Computed values

plasma-free ALD of Mo metal on Mo(110) by successive pulses of Mo(CH2CHCH2)4, O2 and CH3OH, doses: 10 Pa for 2 s then 100 Pa for 10 s then 100 Pa for 10 s, with 5 s purges by a mean-field microkinetic model on RPBE//rev-vdW-DF2 (worse than guessing on published processes) (remark: this model missed its lab check; the precursor already loosens a ligand as it lands; the model has no sink for the precursor's carbon, so any that stays limits growth; saturation is unsure, as dense layers rebuild the surface; self-limited growth) -> net growth per cycle (GPC) of Mo at 300 °C 0.54 atoms/nm², net growth per cycle (GPC) of Mo at 400 °C 0.62 atoms/nm²
gas-phase dissociative electron attachment e⁻ + Zn(iPr) → Zn + iPr⁻ by B2GP-PLYP-D3(BJ)//ωB97X-D3(BJ) (remark: not checked against measurements) -> thermodynamic energy threshold E_thr at 0 K 0.65 eV
Cl-transfer step from adsorbed RuCl(CO)3 to the Ru(0001) surface, RuCl(CO)3* → Ru(CO)3* + Cl* by harmonic transition-state theory on r2SCAN+rVV10//rev-vdW-DF2 (remark: the same calculation in rev-vdW-DF2 missed its lab check on barriers) -> log10 of the forward rate constant in s⁻¹ at 200 °C 12.3, log10 of the forward rate constant in s⁻¹ at 300 °C 12.3, log10 of the forward rate constant in s⁻¹ at 400 °C 12.3, log10 k_b (s⁻¹ per site, unit coverages) at 300 °C 10.8
wurtzite CoO(0001) with 5.7 bridging OH per nm² (a model of cobalt's native oxide) versus methylated amorphous SiO2 (a model of SiOCH), with 2.8 Si-CH3 and 1.4 OH per nm², initial uptake of bis(ethylcyclopentadienyl)ruthenium with no inhibitor, precursor partial pressure 10 Pa by transition-state theory on r2SCAN+rVV10 (no better than guessing on published processes) (remark: this method missed its lab check on sticking probabilities; first steps on ideal surfaces, not a film's selectivity; one patch of a glass that a learned potential made; the slab may have a lower form; this approach missed its lab check on selectivity; uptake on SiOCH may be too high; uptake on oxidised Co may be too high) -> base-10 logarithm of the oxidized-Co-to-SiOCH uptake rate ratio at 250 °C 12.4, base-10 logarithm of the oxidized-Co-to-SiOCH uptake rate ratio at 350 °C 9.8
perovskite-type SrTiO3 in which tin replaces 2 of the titanium atoms in 8 formula units, one quasi-random cell, stress-free, space group Cmc21 by r2SCAN+rVV10 (remark: not checked against measurements; its symmetry isn't settled) -> maximum displacement of oxygen atoms from their ideal sites 0.43 Å
interstitial O at the coincidence interface of C54 TiSi2(001) with Si-terminated 3C-SiC(111), 1 solute per 0.59 nm², 3:7 surface-cell coincidence, twist 10.7°, SiC strain 1.6% and 1%, axes set so that a < b < c by RPBE (remark: the same calculation in r2SCAN missed its lab check; an idealized interface, with no sites tried inside the SiC; includes a transfer of charge that parted faces wouldn't have) -> solute-induced change in the work of separation per solute atom in the Rice-Wang model, solute on the SiC side after fracture (negative = embrittling) -0.59 eV
single tungsten adatom on suspended monolayer MoTe2 (1H polytype) without defects by RPBE on r2SCAN+rVV10 geometries (remark: not checked against measurements; a trap on the path costs more to leave; assumes that the spin changes freely) -> penetration barrier through the sheet from the landing site 0.31 eV
amorphous In-Ga-Zn oxide (In:Ga:Zn = 1:1:4), O atom (neighbours Zn at 1.97 Å (which has 5 O), In at 2.09 Å (5 O), Zn at 2.10 Å (5 O), In at 2.22 Å (5 O); 2.57 Å from the defect) at interstitial H (charge 0; as H on metal; nearest metals Zn at 1.7 Å, In at 2.0 Å, Zn at 2.7 Å, In at 2.8 Å and Zn at 3.2 Å) by DFT (r2SCAN) (remark: a learned potential made the glass; the structure isn't a minimum in HSE06; this form is never the stable one in HSE06) -> s-channel spin population in the atom's projector augmented-wave sphere 0.002 electrons, p-orbital spin population in the atom's PAW sphere 0.090 electrons